r²SCAN gives MgB7 (Imma) a net magnetic moment μ of 0.00 Bohr magnetons per atom. r2SCAN+U predicts that tetragonal CaF2 (calcium difluoride) (P42/mnm) has a net magnetic moment μ of 0.00 Bohr magnetons per atom. r²SCAN predicts that NbN2 (C2/m) has a net magnetic moment μ of 0.00 Bohr magnetons per atom. PBEsol gives hexagonal TiMoC2 (P63/mmc) a net magnetic moment μ of 0.00 Bohr magnetons per atom. r²SCAN predicts that trigonal BaTi2Se5 (P-3m1) has a net magnetic moment μ of 0.00 Bohr magnetons per atom. r²SCAN predicts that hexagonal Mo2Mn3Ge (P63/mmc) has a net magnetic moment μ of 0.00 Bohr magnetons per atom. r2SCAN+U gives Fe3O2F5 (P21/c) a net magnetic moment μ of 0.00 Bohr magnetons per atom. r2SCANh gives tetragonal CrTiMoO6 (P42nm) a net magnetic moment μ of 0.44 Bohr magnetons per atom. r²SCAN predicts that monoclinic CrSi3 (C2/m) (remark: the magnetic order is undecided) has a net magnetic moment μ of 0.01 Bohr magnetons per atom. PBE0 gives orthorhombic Ca2CoO4 (Fddd) a net magnetic moment μ of 0.00 Bohr magnetons per atom. r²SCAN gives triclinic Mg2Zn2SiN4 (P-1) a net magnetic moment μ of 0.00 Bohr magnetons per atom. r²SCAN gives monoclinic CsK2Si2NH4F20 (P21) a net magnetic moment μ of 0.00 Bohr magnetons per atom. r²SCAN predicts that tetragonal Pt2CuIn (I4/mmm) has a net magnetic moment μ of 0.00 Bohr magnetons per atom. r2SCAN+rVV10 gives trigonal Bi4As2S3 (P3m1) a net magnetic moment μ of 0.00 Bohr magnetons per atom. r²SCAN predicts that monoclinic MgTa2O5 (C2/m) has a net magnetic moment μ of 0.00 Bohr magnetons per atom. r2SCAN+rVV10 gives orthorhombic Y4TiSb5 (Pmma) a net magnetic moment μ of 0.13 Bohr magnetons per atom.